Calculated properties

1. amorphous InGaZnO4, Ga atom (with a share of the trapped electrons; neighbours O at 1.90, 1.95 and 2.03 Å; nearest metal Zn at 2.57 Å; 1.79 Å from the defect) at an O vacancy holding one H (charge -1; as H on metal; the missing O was bonded to 2 Ga and 1 Zn; nearest metals Zn at 1.6 Å, Ga at 1.8 Å, Ga at 1.9 Å, Zn at 3.2 Å and In at 3.3 Å): HSE06 ΔSCF on r2SCAN geometries (remark: not checked against measurements; a learned potential made the glass; it may ionize in a larger cell; metals trap two of the electrons, and in HSE06 such forms are almost never as stable as charge +1; without the cell's charged background, about 0.2 eV higher per unit of positive charge) Ga 2p XPS binding energy shift vs. the mean over Ga atoms in the defect-free film -0.63 eV
2. Br⁺ fragment ion production via e⁻ + CFClBr2 → CFClBr + Br⁺ + 2e⁻ in the gas phase: r2SCAN-D4//ωB97X-D3(BJ) thermochemical threshold at 0 K 14.20 eV
3. AlF3 on the (211) surface of rhodium: rev-vdW-DF2 (remark: this method missed its lab check on binding energies) ΔG of adsorption at 200 °C and a pressure of 10 Pa, harmonic adsorbate model -0.51 eV, ΔG of adsorption at 300 °C and a pressure of 10 Pa, harmonic adsorbate model -0.27 eV, ΔG of adsorption at 400 °C and a pressure of 10 Pa, harmonic adsorbate model -0.04 eV
4. CH3C(O)CHCCH2* → CH3C(O)CHCCH* + H* on Al/Ir-terminated IrAl(110): optB88-vdW//rev-vdW-DF2 (remark: the same calculation in rev-vdW-DF2 missed its lab check) intrinsic activation energy of the surface step, from the adsorbed reactant 0.60 eV, transition-state energy relative to the gas-phase reactant -2.14 eV
5. bare Cu(100), ordered monolayer of the thiol C11H24OS (R-SH → RS* + ½ H2, R = 11-hydroxyundecyl), 5.26 molecules per nm², 2 per cell: rev-vdW-DF2 (remark: not checked against measurements) work function Φ of the uncoated substrate 4.82 eV
6. I_Mo in Mo3Si(110) (Si-terminated, site depth 0.6 Å), I displaced from the lattice site after relaxation: rev-vdW-DF2 (remark: metastable, as the impurity lies lower away from the site) height of I relative to the top atomic plane of the clean surface 0.97 Å, I off-centering distance 2.17 Å, nearest I–Si separation 2.86 Å, nearest I–Mo separation 2.96 Å, Bader charge of the iodine atom -0.25 e, maximum atomic displacement d_max in the host 0.14 Å
7. pristine α-Al2O3(0001), band of the antisymmetric C-H stretch of CH3 bonded to Si (the lower in wavenumber of 2 such; 2 modes per cell) at the reacting site after the step SiMe3(NMe2) → SiMe3* + NMe2*, cell area 1.4 nm²: r2SCAN+rVV10 (remark: such values missed their lab check in r2SCAN+rVV10; the product may have lower forms) harmonic vibrational frequency of the band's lowest mode 3086 cm^-1, harmonic vibrational frequency of the band's highest mode 3090 cm^-1
8. e + CoHF2 → F + CoHF+ + 2e (dissociative ionization, gas phase): PBE0-D3(BJ)//ωB97X-D3(BJ) (remark: not checked against measurements) thermochemical threshold at 0 K 14.02 eV
9. bare WC(0001), ending in W, recoil ejection of C from the surface, 12.58 eV primary knock-on atom C, 1.35 Å deeper than the outermost atom, 6 C–W bonds to the slab, directed along the normal toward vacuum, 0.88 nm² cell, 0 K, one simulation: r2SCAN molecular dynamics ΔPE at 3.9 fs 2.42 eV, ΔPE at 8.64 fs 6.69 eV, ΔPE at 13.6 fs 6.62 eV, ΔPE at 18.96 fs 3.05 eV, ΔPE at 22.82 fs 2.71 eV, ΔPE at 27.75 fs 5.17 eV
10. reaction CO* → C* + O* on Al-terminated RuAl(100): optB88-vdW//rev-vdW-DF2 (remark: not checked against measurements) ΔE of reaction with adsorbates at infinite separation -0.59 eV
11. gaseous ZnEt(OtBu)⁺, doublet, cation of: (tert-butoxo)(ethyl)zinc: ωB97X-D3(BJ) Zn–C distance (center to ligand) 1.929 Å, Zn–O distance 1.930 Å, C–Zn–O angle 180 degrees
12. anatase TiO2(101) after O-to-Cl exchange of 7.8 O atoms/nm² (2 Cl per O removed), starting from the clean surface, reaction O(surface) + 2 HCl(g) → 2 Cl(surface) + H2O(g), 1.16 nm² surface cell: RPBE//r2SCAN+rVV10 (remark: not checked against measurements; a rebuilt layer, which a real surface needn't reach) mean energy of reaction for building up this coverage from zero -0.12 eV, mean energy of reaction for raising the coverage from 5.2 per nm² to this value -0.61 eV